Calculated properties

When ordered Sc2AgIn0.5Al0.5 (R-3m, no. 166) is calculated with r2SCAN+D3(BJ)-ATM, the near-Fermi-level density of states (DOS, window half-width ≈ 0.2 eV) is 0.669 states/eV per atom.

We ran DFT-r2SCAN on MgGa2Se4 (P-42m) and found that its G_Hill is 22.58 GPa, its Young's modulus (Voigt–Reuss–Hill average) is 57.84 GPa, its second-order elastic constant C11 is 67.08 GPa, its second-order elastic constant C12 is 46.56 GPa, its second-order elastic constant C13 is 28.59 GPa and its second-order elastic constant C33 is 59.57 GPa.

We ran DFT-r2SCAN on a substitutional lithium impurity at the gallium site in BGa2LaRu2 (P4/mmm, no. 123) (1 in 8) and found that its near-Fermi-level density of states (DOS, window half-width ≈ 0.4 eV) is 0.381 states/eV per atom.

We ran DFT-HSE06 on a substitutional cadmium impurity at the zinc site in PtSrZn (Pnma, no. 62) (12.5% Cd) and found that its near-Fermi-level density of states (DOS, window half-width ≈ 0.4 eV) is 0.280 states/eV per atom.

We ran DFT-r2SCAN on a (311)-oriented surface of Cu3Au-type Cu3Pt (4.4 Å film) and found that its surface energy per unit area is 1.93 J/m².

We ran DFT-PBEsol on a (10-10)-oriented surface of AlBa2 (P-62m, no. 189) (7.6 Å film) and found that its vacuum work function is 2.15 eV.

When Ca2CuF8Sr (P-1, no. 2) is calculated with DFT-PBEsol, the highest spin magnetic moment among all atomic sites is 0.708 μ_B.

We ran DFT-PBEsol on a (0001)-oriented surface of Au2Ga2Sb (P63/mmc, no. 194) (6.4 Å film) and found that its near-Fermi-level density of states (DOS, window half-width ≈ 0.2 eV) is 0.381 states/eV per atom.

When Co2Ni5Pd7 (P3m1, no. 156) is calculated with WC, the near-Fermi-level density of states (DOS, window half-width ≈ 0.4 eV) is 1.424 states/eV per atom, the spin polarisation near the Fermi level is -62.53 % and the highest spin magnetic moment among all atomic sites is 1.989 μ_B.

When Mo8Ti (I4/mmm, no. 139) is calculated with DFT-r2SCAN, the lattice parameter along the a axis is 9.453 angstrom, the unit-cell parameter c is 3.149 angstrom, the ρ is 9.623 g/cm3, the average nearest-neighbor distance is 2.710 angstrom and the shortest nearest-neighbor distance is 2.684 angstrom.

We ran GAM on AgAl (Pm-3m, no. 221) (remark: doubtful) and found that its near-Fermi-level density of states (DOS, window half-width ≈ 0.4 eV) is 0.430 states/eV per atom.

When a neutral aluminum monovacancy (site 2 of 4) in Al2GaN2P (P1, no. 1) (24-atom cell, from the pure elements) is calculated with DFT (LDA) (remark: doubtful: it includes the strain energy of another functional's geometry), the formation energy is 3.56 eV.